According to r2SCAN+rVV10, a gain peak (mostly the bend of NH bonded to C and Hf) in the infrared difference spectrum (after less before, reacting groups only, field normal to the surface, 20 cm-1 line width) of the step OH* + aniline → NHPh* + H2O on hydroxylated monoclinic HfO2(-111), with 2.3 terminal OH and 2.3 bridging OH per nm² (1.3 nm² cell) (remark: such values missed their lab check in r2SCAN+rVV10; the product may have lower forms) has a harmonic frequency ω of 1210 cm^-1.
At the rev-vdW-DF2 level, the band of the rock of NH2 bonded to Si (4 modes per cell) at the reacting site before the step N-H* + HfCl4 → N-HfCl3* + HCl on Si(100)-(2×1) with coadsorbed NH2 and H (one pair per dimer, all NH2 along one edge of the dimer row) (1.2 nm² cell) shows a harmonic vibrational frequency (intensity-weighted average) of 841 cm^-1.
According to rev-vdW-DF2, the band of the bend of NH bonded to two Si (the 2nd highest in wavenumber of 4 such; one mode per cell) at the reacting site after the step N-HfCl3* + NH3 → N-HfCl2(NH2)* + HCl (earlier: HfCl4 binds at N-H and loses Cl as HCl) on (0001) face of beta-Si3N4 carrying 6.0 NH2 sites and 6.0 NH sites per nm² (1.5 nm² cell) (remark: such values missed their lab check in r2SCAN+rVV10; the product may have lower forms) has a harmonic frequency ω of 1122 cm^-1.
At the PBEsol level, the band of the S-H stretch of SH bonded to Hf (one mode per cell) at the reacting site after the step O-HfCl3* + H2S → O-HfCl2(SH)* + HCl (earlier: HfCl4 binds at O-H and loses Cl as HCl) on α-cristobalite SiO2(101) with 4.9 single silanols per nm² (1.6 nm² cell) (remark: such values missed their lab check in r2SCAN+rVV10; the product may have lower forms) shows a harmonic frequency ω of 2589 cm^-1.
At the rev-vdW-DF2 level, the band of the Ru-B stretch of B bonded to two Cl and three Ru (mixed with the skeletal bend at B bonded to two Cl and three Ru; one mode per cell) at the reacting site after the step BCl3 → BCl2* + Cl* on bare Ru(0001) (1.0 nm² cell) (remark: such values missed their lab check in r2SCAN+rVV10; the product may have lower forms) shows a harmonic frequency ω of 400 cm^-1.
At the PBEsol level, the band of the antisymmetric stretch of H bonded to two Ge (one mode per cell) at the reacting site after the step H* + H* → H2(g) (with both atoms from the first of two neighbouring top atoms that aren't dimerised (GeH-H and GeH-H); each site atom also has an outer H) on Ge(001)(2×1)-H (2.6 nm² cell) (remark: the product may have lower forms) shows a harmonic frequency ω of 1547 cm^-1.
According to HSE06 at r2SCAN's lattice, the C–O complex (C_Al–O_i) in alpha-aluminium oxide (space group R-3c) (charge -1, C1 symmetry, local vibrational mode: the 2nd highest of 3, mainly a stretch of O-C) (remark: its lab check passed, but had no case like this) has a harmonic frequency ω of 1254 cm^-1.
At the PBEsol level, the band of the in-plane vibration of H bonded to three Cu (the lower in wavenumber of 2 such; one mode per cell) at the reacting site after the step aniline → NHPh* + H* (aniline dissociates at a bond to H) on Cu(111) (clean) (0.9 nm² cell) (remark: such values missed their lab check in r2SCAN+rVV10; the product may have lower forms) shows a harmonic frequency ω of 823 cm^-1.
According to HSE06 at r2SCAN's lattice, the Ga–O complex (Ga_Si–O_i) in 4H-silicon carbide (space group P63mc) (4H polytype, charge +1, Cs symmetry, local vibrational mode: the 2nd highest of 3, mostly of atoms other than the defect's O) (remark: may lie within the host's longitudinal optical band) has a harmonic frequency ω of 984 cm^-1.